Simulation summary

Formula; Case; Method; Remark; d_avg of the bonds involved in the stretching mode [angstrom]
otherwise clean Si(001)-2×1; band of the Si-H stretch of SiH bonded to three Si (one mode per cell) at the reacting site before the step H* + Cl* → HCl(g) (at neighbouring atoms of two dimers in one row (Si-H and Ge-Cl)), 2.4 nm² cell; DFT (PBEsol); -; 1.504
α-cristobalite SiO2(101) with 4.9 single silanols per nm²; band of the Si-O stretch of O bonded to Hf and Si (one mode per cell) at the reacting site after the step O-H* + Hf(NEtMe)4 → O-Hf(NEtMe)3* + HNEtMe, 1.6 nm² cell; rev-vdW-DF2; the product may have lower forms; 1.604
Ge(100)-(2×1):H,OH (one of each per dimer, OH at the same end of every dimer in a row); band of the Ge-O stretch of OH bonded to Ge (2 modes per cell) at the reacting site before the step O-H* + Hf(NEtMe)4 → O-Hf(NEtMe)3* + HNEtMe, 1.3 nm² cell; rev-vdW-DF2; -; 1.823
hydroxylated α-Al₂O₃(0001) (15.3 bridging OH/nm²); band of the antisymmetric C-H stretch of CH3 bonded to C (4 modes per cell) at the reacting site after the step O-H* + Hf(MeCp)2Me(OMe) → O-Hf(MeCp)2(OMe)* + CH4, 1.4 nm² cell; DFT (PBEsol); the product may have lower forms; 1.104
β-phase Si₃N₄ (0001) surface with areal densities of 6.0 NH₂/nm² and 6.0 NH/nm²; band of the symmetric C-H stretch of CH3 bonded to Si (2 modes per cell) at the reacting site after the step N-H* + SiMe3(NMe2) → N-SiMe2(NMe2)* + CH4, 1.5 nm² cell; rev-vdW-DF2; the product may have lower forms; 1.104